Computed values

Fe2CoNi2 (space group I4mm) was studied in revTPSS, where its D(E) averaged from about 0.2 eV below to about 0.2 eV above E_F equals 0.854 states/eV per atom, its degree of spin polarisation around E_F equals -53.03 % and its maximum local spin moment equals 2.491 μ_B.

Within GGA-PBE, EuPdCdCu (space group F-43m) (remark: doubtful) is found to have a D(E) averaged from about 0.2 eV below to about 0.2 eV above E_F of 0.453 states/eV per atom and a degree of spin polarisation around E_F of 14.67 %.

Within GGA-PBEsol, Ga2NP (space group R3m) (cell parameters taken from Al2NP) is found to have a D(E) averaged from about 0.2 eV below to about 0.2 eV above E_F of 0.082 states/eV per atom.

Within rSCAN, W3GeSi5 (space group Cm) (remark: doubtful) is found to have a D(E) averaged from about 0.2 eV below to about 0.2 eV above E_F of 0.081 states/eV per atom.

NiSi2 (space group Fm-3m) was studied in LDA, where its D(E) averaged from about 0.2 eV below to about 0.2 eV above E_F equals 0.283 states/eV per atom and its average Fermi velocity equals 6.742 10⁵ m/s.

Within LAK, Ag3In3GaSb (space group Pm) (on the lattice of Ag3In3SnSb) is found to have a D(E) averaged from about 0.2 eV below to about 0.2 eV above E_F of 0.301 states/eV per atom.

WSiC2 (space group P63mc) was studied in AM05, where its D(E) averaged from about 0.2 eV below to about 0.2 eV above E_F equals 0.355 states/eV per atom.

double perovskite Ba2NaOsO6 was studied in r²SCAN, where its D(E) averaged from about 0.2 eV below to about 0.2 eV above E_F equals 0.413 states/eV per atom, its degree of spin polarisation around E_F equals 92.40 % and its maximum local spin moment equals 0.439 μ_B.

Within LDA, CdI2-type platinum(IV) selenide (biaxially strained by -3% in the (0001) plane) is found to have a D(E) averaged from about 0.2 eV below to about 0.2 eV above E_F of 0.257 states/eV per atom and an average Fermi velocity of 4.472 10⁵ m/s.

Within r²SCAN, LiIn3 (space group P6_3/mmc) (remark: doubtful) is found to have a D(E) averaged from about 0.2 eV below to about 0.2 eV above E_F of 0.338 states/eV per atom.

Within r²SCAN, Hf2InS3 (space group P-3m1) is found to have a D(E) averaged from about 0.2 eV below to about 0.2 eV above E_F of 0.423 states/eV per atom.

Within r²SCAN, Sn5Ge3 (space group Cm) (ordered, space group Cm, 75% unlike pairs) is found to have a D(E) averaged from about 0.2 eV below to about 0.2 eV above E_F of 0.037 states/eV per atom.